Calculated properties

CoFe6Ni7 (space group P4/mmm, tetragonal) / PBEsol / density of electronic states g(E) within roughly 0.4 eV on either side of the Fermi level 0.890 states/eV per atom / degree of spin polarisation around EF -33.68 % / maximum local spin moment 2.517 μB
Nb3AlN2 (space group P63/mmc, hexagonal) / LDA / density of electronic states g(E) within roughly 0.4 eV on either side of the Fermi level 0.582 states/eV per atom
ZrW2MoSe3S5 (space group Pm, monoclinic), -0.5% strain applied along the [100] axis / HSE06+D3(BJ) (remark: doubtful: the average over energy may be far from the value at the Fermi level itself, and can even change the other way) / density of electronic states g(E) within roughly 0.4 eV on either side of the Fermi level 0.156 states/eV per atom
TiMo3S2Te6 (space group P3m1), at 3 GPa / rSCAN / density of electronic states g(E) within roughly 0.4 eV on either side of the Fermi level 0.294 states/eV per atom
TiHf2VO8 (space group C222, orthorhombic), (100)-plane biaxial strain: -1% / PBEsol / density of electronic states g(E) within roughly 0.4 eV on either side of the Fermi level 0.291 states/eV per atom / degree of spin polarisation around EF 90.00 % / maximum local spin moment 0.801 μB / energy relative to the unstrained structure 1.586 meV per atom / mean biaxial stress (tension positive) -1.999 GPa
Hf5PbSe8 (space group C2/m, monoclinic), (100)-plane biaxial strain: +2% / rVV10 / density of electronic states g(E) within roughly 0.4 eV on either side of the Fermi level 0.535 states/eV per atom / energy relative to the unstrained structure 6.781 meV per atom / mean biaxial stress (tension positive) 2.105 GPa
UCo4B (space group P6/mmm, hexagonal) / PBEsol+SOC (remark: doubtful) / density of electronic states g(E) within roughly 0.4 eV on either side of the Fermi level 1.306 states/eV per atom / maximum local spin moment 1.019 μB / magnitude of the largest atomic orbital magnetic moment 0.567 μB
BaSrCa2Zn4Ge4 (space group C2/m) / PBEsol / density of electronic states g(E) within roughly 0.4 eV on either side of the Fermi level 0.252 states/eV per atom
Ge6SSeTe4 (space group Cm, monoclinic) / LDA / density of electronic states g(E) within roughly 0.4 eV on either side of the Fermi level 0.173 states/eV per atom
Ta2Ni5Pd5 (space group Pmmm, orthorhombic), -3% strain applied along the [010] axis / LDA (VWN) / density of electronic states g(E) within roughly 0.4 eV on either side of the Fermi level 0.777 states/eV per atom
RuInO4 (space group P21/c, monoclinic) / vdW-DF-cx / density of electronic states g(E) within roughly 0.4 eV on either side of the Fermi level 0.638 states/eV per atom / degree of spin polarisation around EF -3.97 % / maximum local spin moment 0.631 μB
CoPdZrSi2 (space group F222, orthorhombic) / OFR2 / density of electronic states g(E) within roughly 0.4 eV on either side of the Fermi level 0.620 states/eV per atom